Calculated properties

Formula, Space group, Theory, Remark, Result
SZr3, "Cmcm, #63", PET-MAD-S 1.6 (machine-learned potential), -, shear modulus (Hill average) 51.01 GPa; Young's modulus (Hill average) 132.8 GPa; Poisson's ratio (Hill average) 0.301; longitudinal speed of sound in a polycrystal 5.278 km/s; transverse speed of sound in a polycrystal 2.814 km/s; elastic Debye temperature 346.6 K
CuTi4Zn, "P4/mmm, #123", MACE-MPA-0 (machine-learned potential), -, shear modulus (Hill average) 46.93 GPa; Young's modulus (Hill average) 125.0 GPa; elastic constant C11 191.0 GPa; elastic constant C12 71.08 GPa; elastic constant C13 112.4 GPa; elastic constant C33 142.8 GPa
cubic antiperovskite HNa3Se, -, MACE-MPA-0 (machine-learned potential), -, shear modulus (Hill average) 20.34 GPa; Young's modulus (Hill average) 45.69 GPa; elastic constant C11 52.12 GPa; elastic constant C12 4.27 GPa; elastic constant C44 18.24 GPa; Poisson's ratio (Hill average) 0.123
Ag3CoNi4, "Cmmm, #65", PET-OMat-S (machine-learned potential), -, shear modulus (Hill average) 51.02 GPa; Young's modulus (Hill average) 136.8 GPa; highest zone-centre vibration of the computed cell 242.2 cm⁻¹; Poisson's ratio (Hill average) 0.340; longitudinal speed of sound in a polycrystal 4.683 km/s; transverse speed of sound in a polycrystal 2.304 km/s
Ba2AuP, R3m, PBEsol, -, shear modulus (Hill average) 13.75 GPa; Young's modulus (Hill average) 35.63 GPa; elastic constant C11 46.12 GPa; elastic constant C12 22.32 GPa; elastic constant C13 19.70 GPa
Na3TeH, Pm-3m, r²SCAN, -, shear modulus (Hill average) 20.48 GPa; Young's modulus (Hill average) 48.73 GPa; elastic constant C11 52.49 GPa; elastic constant C12 13.01 GPa; elastic constant C44 20.99 GPa; Poisson's ratio (Hill average) 0.190
AlMo4W, "P-1, #2", EAM (force field), -, shear modulus (Hill average) 96.94 GPa; Young's modulus (Hill average) 252.3 GPa; Poisson's ratio (Hill average) 0.301; longitudinal speed of sound in a polycrystal 5.752 km/s; transverse speed of sound in a polycrystal 3.066 km/s; elastic Debye temperature 405.1 K
CdCu2GeS2Se2, "Fmm2, #42", MACE-MPA-0 (machine-learned potential), -, shear modulus (Hill average) 21.43 GPa; Young's modulus (Hill average) 57.34 GPa; highest zone-centre vibration of the computed cell 303.9 cm⁻¹; energy of mixing from Cu2CdGeSe4 and Cu2CdGeS4 in the I-42m structure 4.922 meV/atom; Poisson's ratio (Hill average) 0.338; longitudinal speed of sound in a polycrystal 4.178 km/s
HfZr5Fe8In2, C2/m, PET-OMat-S (machine-learned potential), -, shear modulus (Hill average) 77.40 GPa; Young's modulus (Hill average) 197.2 GPa; highest zone-centre vibration of the computed cell 239.8 cm⁻¹; energy of mixing from Hf3Fe4In and Zr3Fe4In in the R-3m structure -4.449 meV/atom; Poisson's ratio (Hill average) 0.274; longitudinal speed of sound in a polycrystal 5.322 km/s
Ag3BiCsRb2Sb, "R3m, #160", PET-MAD-S 1.6 (machine-learned potential), -, shear modulus (Hill average) 8.38 GPa; Young's modulus (Hill average) 21.60 GPa; highest zone-centre vibration of the computed cell 183.9 cm⁻¹; energy of mixing from CsRb2Ag3Bi2 and CsRb2Ag3Sb2 in the R-3m structure -0.229 meV/atom; Poisson's ratio (Hill average) 0.290; longitudinal speed of sound in a polycrystal 2.250 km/s
Ca2NiO4, "Fd-3m, #227", MACE-MPA-0 (machine-learned potential), -, shear modulus (Hill average) 33.57 GPa; Young's modulus (Hill average) 90.83 GPa; elastic constant C11 159.4 GPa; elastic constant C12 74.71 GPa; elastic constant C44 28.73 GPa; Poisson's ratio (Hill average) 0.353
ordered Na0.25Li0.75TiIrSn, "P-43m, #215", MACE-MPA-0 (machine-learned potential), -, shear modulus (Hill average) 54.27 GPa; Young's modulus (Hill average) 145.6 GPa; highest zone-centre vibration of the computed cell 405.7 cm⁻¹; energy of mixing from LiTiIrSn and NaTiIrSn in the F-43m structure 7.256 meV/atom; Poisson's ratio (Hill average) 0.341; longitudinal speed of sound in a polycrystal 4.837 km/s
ordered ScPd4ZnIn0.5Ga1.5, "Immm, #71", MACE-MPA-0 (machine-learned potential), doubtful: it relaxed to a cell whose proportions differ from the given one's by over 8%, shear modulus (Hill average) 30.44 GPa; Young's modulus (Hill average) 84.06 GPa; highest zone-centre vibration of the computed cell 231.8 cm⁻¹; energy of mixing from ScPd4ZnGa2 and ScPd4ZnIn2 in the Immm structure 2.990 meV/atom; Poisson's ratio (Hill average) 0.381; longitudinal speed of sound in a polycrystal 4.163 km/s
Hg2O3Zn, "Cmc21, #36", PBEsol, -, shear modulus (Hill average) 10.68 GPa; Young's modulus (Hill average) 31.00 GPa; Poisson's ratio (Hill average) 0.451; longitudinal speed of sound in a polycrystal 3.581 km/s; transverse speed of sound in a polycrystal 1.069 km/s; elastic Debye temperature 146.3 K
ScAg3As2O8, C2/m, PBEsol, -, shear modulus (Hill average) 22.21 GPa; Young's modulus (Hill average) 62.15 GPa; Poisson's ratio (Hill average) 0.399; longitudinal speed of sound in a polycrystal 4.772 km/s; transverse speed of sound in a polycrystal 1.955 km/s; elastic Debye temperature 278.8 K
ordered LiCu3Zr0.5Ti0.5Te4, "F-43m, #216", PET-MAD-S 1.6 (machine-learned potential), -, shear modulus (Hill average) 13.00 GPa; Young's modulus (Hill average) 35.09 GPa; highest zone-centre vibration of the computed cell 348.4 cm⁻¹; energy of mixing from LiCu3TiTe4 and LiCu3ZrTe4 in the P-43m structure 0.402 meV/atom; Poisson's ratio (Hill average) 0.350; longitudinal speed of sound in a polycrystal 3.176 km/s
Al4Co3Cu, "P4/mmm, #123", MACE-MPA-0 (machine-learned potential), -, shear modulus (Hill average) 88.69 GPa; Young's modulus (Hill average) 227.1 GPa; elastic constant C11 262.2 GPa; elastic constant C12 124.0 GPa; elastic constant C13 137.9 GPa; elastic constant C33 227.0 GPa
ordered RbMg0.5Cd0.5F3, "Fm-3m, #225", PBEsol, -, shear modulus (Hill average) 33.17 GPa; Young's modulus (Hill average) 85.34 GPa; elastic constant C11 121.9 GPa; elastic constant C12 39.03 GPa; elastic constant C44 28.58 GPa
potassium hexafluoroiridate(V) (KIrF6), "R-3m, #166", PBEsol, -, shear modulus (Hill average) 6.08 GPa; Young's modulus (Hill average) 16.30 GPa; elastic constant C11 27.38 GPa; elastic constant C12 16.89 GPa; elastic constant C13 8.80 GPa; elastic constant C33 29.57 GPa
V12Mo2SiGe, Fm-3, PET-OMAD-S (machine-learned potential), -, shear modulus (Hill average) 48.98 GPa; Young's modulus (Hill average) 135.0 GPa; highest zone-centre vibration of the computed cell 333.9 cm⁻¹; energy of mixing from V6MoSi and V6MoGe in the Pm-3 structure -1.888 meV/atom; Poisson's ratio (Hill average) 0.378; longitudinal speed of sound in a polycrystal 5.951 km/s
CdZn3S2Se2, Cm, Stillinger-Weber (force field), -, shear modulus (Hill average) 35.18 GPa; Young's modulus (Hill average) 90.98 GPa; Poisson's ratio (Hill average) 0.293; longitudinal speed of sound in a polycrystal 4.964 km/s; transverse speed of sound in a polycrystal 2.686 km/s; elastic Debye temperature 315.7 K
CoPt3, "P4/mmm, #123", MEAM (force field), -, shear modulus (Hill average) 77.16 GPa; Young's modulus (Hill average) 210.4 GPa; elastic constant C11 376.9 GPa; elastic constant C12 206.6 GPa; elastic constant C13 212.4 GPa; elastic constant C33 303.7 GPa
MgNb2Rh3, "P4/mmm, #123", PET-OMAD-S (machine-learned potential), -, shear modulus (Hill average) 62.64 GPa; Young's modulus (Hill average) 167.1 GPa; elastic constant C11 261.4 GPa; elastic constant C12 105.2 GPa; elastic constant C13 140.7 GPa; elastic constant C33 215.4 GPa
Al3Cu2RhScZr2, "Amm2, #38", MACE-MPA-0 (machine-learned potential), -, shear modulus (Hill average) 47.18 GPa; Young's modulus (Hill average) 122.7 GPa; highest zone-centre vibration of the computed cell 296.7 cm⁻¹; Poisson's ratio (Hill average) 0.300; longitudinal speed of sound in a polycrystal 5.343 km/s; transverse speed of sound in a polycrystal 2.855 km/s